crystal; symmetry; case; theory; change in volume [%]
B6N5As; R32; under 4.5 GPa pressure; rev-vdW-DF2; -8.982
V2SSe2; P-3m1; under 1 GPa pressure; PBE+D3(BJ); -6.278
CdZn2SSe2; P3m1; under 1 GPa pressure; PBEsol; -1.493
TaNbO5; I4mm; at 6 GPa; PBE; -4.074
Mo2Si5C7; R3m; under 4 GPa pressure; PBEsol; -1.713
MgSnO2; P4mm; at 4 GPa; PBE+D3(BJ); -12.32
ZrAgZnC2; I-4m2; under 1.5 GPa pressure; PBE; -1.567
ReIrCu2N6; R-3; at 4 GPa; PBEsol; -1.525
Tl2LiInCl6; P-3m1; under 6 GPa pressure; PBE; -22.20
rutile vanadium(IV) oxide; P4_2/mnm; under 5 GPa pressure; r2SCAN; -1.817
β-indium(II) selenide; -; under 1 GPa pressure; PBE+D3(BJ); -3.199
CuBiO2; P3m1; at 4 GPa; PBE; -4.913
InCuO; P4322; at 3 GPa; r2SCAN; -4.918
CoNi2Si6; I4/mmm; under 4.5 GPa pressure; PBEsol; -2.403
SrPbTi2O6; P4/mmm; under 9 GPa pressure; r2SCAN; -4.201
GeBi2S2Te2; I-4m2; at 4 GPa; PBEsol; -6.600